Task: estimate the HSE06 result for SrMg$_2$H$_6$ (P$\bar{3}$1m) (-2.25% biaxial strain in (11$\bar{2}$0), no Poisson relaxation) (remark: without LO-TO splitting).
Answer: highest zone-center phonon frequency 1394 cm-1

Q: What does HSE06 give for ZrWCoSi$_2$ (I$\bar{4}$m2) (+3% biaxial strain in (110), no Poisson relaxation)?
A: The net magnetic moment is 0.6 μB/atom.

Q: What does LDA give for Ti2Co2Ag (Immm)?
A: The density of states within about 0.2 eV of the Fermi level is 1.178 states/eV per atom and the largest spin moment on one atom is 0.000 μB.

Q: What does LDA give for NbVW$_2$ (Cmmm)?
A: The volume is 15 Å³/atom.

Q: What does RS-DDH give for Ga$_4$Te$_3$Se (Pm) (sheared by +1.5% between the [100] and [010] axes)?
A: The computed smallest direct gap is 1.222 eV.

Task: estimate the WC result for NbTaW2Si2 (Fmm2).
Answer: density of states within about 0.2 eV of the Fermi level 0.768 states/eV per atom

Task: estimate the r2SCAN result for CsIrTe$_2$ (P$\bar{3}$m1).
Answer: volume 31 Å³/atom

Q: What does r2SCAN give for In$_2$NP (P3m1)?
A: The lowest optical phonon at the zone centre (negative if imaginary) is 42.59 cm⁻¹.